First-principles data

With PBE, we obtain for Cu2GeO2 (C2/c) an average electron effective mass of 0.53 m₀.